Simulation summary

HfZr$_{2}$TiO$_{8}$ (C222), -2% biaxial strain in the (001) plane by mBJ -> mean electron effective mass 1.20 electron masses
HfZrO$_{4}$ (Cmmm) by DFT (PBEsol) (remark: doubtful) -> mean electron effective mass 0.86 electron masses
SrHfO$_{3}$ (Cmcm) by DFT (PBE) -> mean electron effective mass 0.58 electron masses
Ba2ScTaO6 (Pmm2), -3% uniaxial strain along [100] by DFT (PBEsol) (remark: doubtful) -> mean electron effective mass 0.73 electron masses
MgZn$_{3}$S$_{4}$ (Pmm2), +1% biaxial strain in the (001) plane by DFT-LDA -> mean electron effective mass 0.18 electron masses
Lu$_{2}$TaNbO$_{8}$ (Immm), +2.4% uniaxial strain along [001] by DFT (PBEsol) (remark: doubtful) -> mean electron effective mass 0.96 electron masses
PbAl$_{2}$TiO$_{6}$ (R32), at 6 GPa by DFT-LDA (remark: doubtful) -> mean electron effective mass 3.74 electron masses
Mg$_{2}$InAl$_{3}$O$_{8}$ (Cm) by DFT (PBEsol) -> mean electron effective mass 0.33 electron masses
Pb9TiO11 (P4), -1.5% biaxial strain in the (001) plane by DFT-LDA -> mean electron effective mass 0.50 electron masses
ScLuAl$_{2}$O$_{6}$ (Pmma) by DFT (PBEsol) -> mean electron effective mass 1.44 electron masses
Cd6S2SeTe3 (Cm), +2% biaxial strain in the (001) plane, other dimensions held by DFT-LDA -> mean electron effective mass 0.05 electron masses
Sc$_{2}$InAlO$_{6}$ (R3), on the lattice of Sc2GaAlO6 by DFT (PBE) -> mean electron effective mass 0.55 electron masses